Simulation summary

r2SCAN gives Pd2Si2Tm (space group I4/mmm) (remark: 4f moments left out) a magnetic moment of 0.00 Bohr magnetons per atom. r2SCAN predicts that Ag15H2Pd (space group I4/mmm) has a magnetic moment of 0.00 Bohr magnetons per atom. r2SCAN gives Nb3Sb (space group Pm-3n) a magnetic moment of 0.00 Bohr magnetons per atom. PBEsol gives Ni2ScZr3 (space group Fmm2) a magnetic moment of 0.00 Bohr magnetons per atom. PBEsol predicts that MoO3·H2O (space group C2) has a magnetic moment of 0.00 Bohr magnetons per atom. r2SCAN predicts that lithium borohydride (space group P213) has a magnetic moment of 0.00 Bohr magnetons per atom. r2SCAN+rVV10 gives AuBaP (space group P63/mmc) a magnetic moment of 0.00 Bohr magnetons per atom. HSE06 gives Cu3LaSe3 (space group P-31m) a magnetic moment of 0.00 Bohr magnetons per atom.